Calculated properties

With r2SCAN+rVV10, we obtain for a Si atom (bonded to 2 H, and to O and Hf of the surface) of intact adsorbed SiH2 on monoclinic HfO₂(1̄11) hydroxylated to 2.3 bridged and 2.3 terminal OH groups/nm² (at a coverage of 0.76/nm²) a shortest Si–H bond of 1.50 Å, a largest bond length d(Si–H) of 1.51 Å, a r(Si_ads–O_surf) of 1.81 Å, a r(Si_ads–Hf_surf) of 2.79 Å and a height above the topmost non-hydrogen atom of the adsorbate-free surface of 0.8 Å.
Calculations on the reaction [Ce(H₂O)₈]³⁺ + C₆H₆NO₆³⁻ = [Ce(C₆H₆NO₆)(H₂O)₅] + 3 H₂O in water (ligand, in any protonation state: nitrilotriacetate) with PBE0-D3(BJ)/SMD//B3LYP-D4 with 12 explicit outer waters (remark: the same calculation in ωB97M-V/SMD missed its lab check; the method's mean absolute error on like measurements is 3.3 log units) yield a log stability constant (log₁₀ K) at 25 °C of 16.1.
Calculations on the Hf_Al-Ga_Al associate in α-alumina (R3̄c) (minimum-energy configuration at every charge state) with r2SCAN (remark: not checked against measurements) yield an Ω_rel for q = -1 with E_F at the valence-band maximum of 21.5 Å³, a relaxation volume in charge state -1 with the Fermi level at the conduction band minimum of 13.6 Å³, a linear strain dependence of the formation energy under in-plane biaxial tension on (001), defect charge -1, Fermi level pinned at the valence band edge of -708 meV/% and a dE_f/dε (uniaxial stress ∥ [100], tensile ε > 0, q = -1, E_F = E_VBM) of -250 meV/%.
With BEEF-vdW on rev-vdW-DF2 geometries, we obtain for an ordered monolayer of the phosphonic acid C12H27O3P (R-PO(OH)2 → RPO3H* + H*, R = dodecyl, H* on a surface anion) on adsorbate-free AlN(101̄0) (3.24 molecules per square nanometre, with 1 in the computational cell) (remark: this kind of calculation missed its lab check; such changes were mostly too negative; protons moved, so the layer isn't quite the equation's product) a surface-dipole contribution to the work function change on coating (vacuum-level step, no band bending) of 0.82 eV.
Calculations on Al2 adsorbed on single-layer 1T-SnS₂ (best structure from the search, no reaction with the substrate) with PBEsol (remark: the same calculation in r2SCAN+rVV10 missed its lab check; the intact adatom is only metastable; rests on an intact structure that is metastable against reacting with the surface) yield an island binding energy per atom with respect to well-separated adatoms (> 0 if bound) of -0.02 eV and an adatom detachment energy (one atom, final state an isolated adatom) of -0.05 eV.
With PBEsol + Kubo-Greenwood, we obtain for a random distribution of Cu on the Ir sublattice of iridium (Fm3̄m) (c = 5.8/100 per lattice site, no phonons, direction-averaged) an electrical resistivity in the T → 0 limit of 20.6 μΩ cm and a ρ_res/c (c = defect concentration) of 3.6 μΩ cm per % of sites.
With r2SCAN+rVV10, we obtain for the reaction In-O + H2 → In-H + H-O of one molecule with one In-O bond in amorphous InGaZnO4 (at one 2.19 Å bond picked as typical, with the attacked In bonded to 6 O, and the leaving O to 4 In at angles of 108°, 112° and 139° to the bond, at the transition state) (remark: a learned potential made the glass; other bonds change too; reducing the cations instead may be far more favourable) a Bader atomic charge Q of the attacked indium centre of 1.89 e, a Bader charge on the leaving O atom of -1.26 e, a Bader charge of the molecule-derived attacking H of -0.37 e and a net atomic charge of the transferred H from Bader analysis of 0.41 e.
Calculations on the I_As defect in ordered AlSb₀.₇₅As₀.₂₅ (P4̄3m) (ordered alloy) with DD-RSH-CAM (remark: a further charge may be stable) yield a maximum stable charge state of 2 e and a lowest thermodynamically stable charge state of 0.00 e.